With PBEsol, we obtain for a (100)-oriented surface of orthorhombic GaAlBAs3 (Imm2, orthorhombic) (3.8-Å-thick slab) a γ_surf of 0.63 J/m².
Calculations on the (100) surface of CrP2 (C2/m) (7.1 Å film) with PBEsol yield a γ_surf of 1.75 J/m².
Calculations on a (110)-oriented surface of tetragonal Cs3Au2Br (P4/mmm, tetragonal) (8.9-Å-thick slab) with r2SCAN yield a γ_surf of 0.18 J/m².
Calculations on the (100) surface of ScGeTaO6 (P42nm) (7.0 Å film) with PBEsol yield a γ_surf of 1.12 J/m².
With HSE06, we obtain for the (100) surface of BaMg2Ge2 (I4/mmm) (6.9 Å film) (remark: doubtful: it includes the strain energy of another functional's geometry) a γ_surf of 0.95 J/m².
With r2SCAN, we obtain for the (110) surface of ZnTiO3 (Cmc21) (11.8 Å film) a γ_surf of 1.15 J/m².
With r2SCAN+SOC, we obtain for the (100) surface of RhPt (P4/nmm) (10.9 Å film) (remark: doubtful: it includes the strain energy of another functional's geometry) a γ_surf of 2.38 J/m².
With HSE06, we obtain for a (001)-oriented surface of tetragonal vanadium(III) oxyfluoride (P41212, tetragonal) (12.1-Å-thick slab) a γ_surf of 1.46 J/m².
With r2SCAN+rVV10, we obtain for a (010)-oriented surface of orthorhombic TaNiGe (Pnma, orthorhombic) (5.6-Å-thick slab) a γ_surf of 2.76 J/m².
Calculations on a (100)-oriented surface of monoclinic SrTeF6 (C2/m, monoclinic) (8.9-Å-thick slab) with r2SCAN yield a γ_surf of 0.10 J/m².
Calculations on a (001)-oriented surface of tetragonal MnGaSi (I4/mmm, tetragonal) (9.2-Å-thick slab) with PBEsol yield a γ_surf of 1.12 J/m².
Calculations on a (001)-oriented surface of monoclinic Ag4Al7 (C2/m, monoclinic) (19.7-Å-thick slab) with BEEF-vdW (remark: doubtful: it includes the strain energy of another functional's geometry) yield a γ_surf of 0.97 J/m².
Calculations on the (001) surface of AuCu3Al2 (I41/amd) (17.2 Å film) with BLYP (remark: doubtful: it includes the strain energy of another functional's geometry) yield a γ_surf of 1.18 J/m².
Calculations on a (100)-oriented surface of tetragonal Cd3SnSe4 (I-42m, tetragonal) (12.5-Å-thick slab) with r2SCAN yield a γ_surf of 0.53 J/m².
Calculations on the (001) surface of LuPb2 (I4/mmm) (11.0 Å film) with PBEsol yield a γ_surf of 0.53 J/m².
With PBEsol, we obtain for a (10-10)-oriented surface of trigonal MgY2S3 (P-3m1, trigonal) (9.8-Å-thick slab) a γ_surf of 1.40 J/m².
Calculations on a (11-20)-oriented surface of rhombohedral Ba2PdGe (R3m, rhombohedral) (6.7-Å-thick slab) with vdW-DF3-opt1 (remark: doubtful: it includes the strain energy of another functional's geometry) yield a γ_surf of 0.64 J/m².
Calculations on a (100)-oriented surface of tetragonal Ir3Ni (I4/mmm, tetragonal) (9.4-Å-thick slab) with HSE06 (remark: doubtful: it includes the strain energy of another functional's geometry) yield a γ_surf of 3.11 J/m².
Calculations on the (110) surface of HgZn2S3 (Cmc21) (7.6 Å film) with HSE06 yield a γ_surf of 0.30 J/m².
Calculations on the (100) surface of Ni6SnSe2 (I4mm) (5.5 Å film) with SevenNet-0 (machine-learned potential) yield a γ_surf of 0.88 J/m².
Calculations on a (001)-oriented surface of orthorhombic La2GaTe (Cmcm, orthorhombic) (8.7-Å-thick slab) with r2SCAN+SOC (remark: doubtful: it includes the strain energy of another functional's geometry) yield a γ_surf of 0.87 J/m².
Calculations on the (010) surface of Co2P2O7 (P21/c) (9.7 Å film) with HSE06 (remark: not the ground state) yield a γ_surf of 0.54 J/m².
Calculations on a (100)-oriented surface of tetragonal AuAg2In (I4/mmm, tetragonal) (6.1-Å-thick slab) with PET-OMat-S (machine-learned potential) yield a γ_surf of 0.79 J/m².
Calculations on the (100) surface of AgZn2AlSe4 (I-42m) (14.4 Å film) with r2SCAN yield a γ_surf of 0.65 J/m².
With PBEsol, we obtain for the (001) surface of Pd3Ag2S (P4132) (5.4 Å film) a γ_surf of 1.18 J/m².
With HSE06, we obtain for the (010) surface of Rh2AgZn3 (Cmmm) (19.0 Å film) (remark: doubtful: it includes the strain energy of another functional's geometry) a γ_surf of 1.69 J/m².
Calculations on the (100) surface of Sc3Rh (Pnma) (9.8 Å film) with r2SCAN yield a γ_surf of 1.52 J/m².
Calculations on a (001)-oriented surface of monoclinic Pd6Au2Ag (C2/m, monoclinic) (7.9-Å-thick slab) with PBEsol yield a γ_surf of 1.98 J/m².
With r2SCAN, we obtain for the (001) surface of V4SiSe8 (F-43m) (10.0 Å film) (remark: doubtful: the cells may be in different spin or electronic states, so their differences needn't come from the stated change) a γ_surf of 0.09 J/m².
Calculations on a (110)-oriented surface of cubic BaMg3 (Fm-3m, cubic) (11.0-Å-thick slab) with LDA (remark: doubtful: it includes the strain energy of another functional's geometry) yield a γ_surf of 0.69 J/m².
Calculations on a (010)-oriented surface of orthorhombic Cs2LiSb (Cmcm, orthorhombic) (13.1-Å-thick slab) with r2SCAN yield a γ_surf of 0.46 J/m².
Calculations on a (110)-oriented surface of cubic Sr2HgGe (Fm-3m, cubic) (13.6-Å-thick slab) with PET-OMAD-S (machine-learned potential) yield a γ_surf of 0.51 J/m².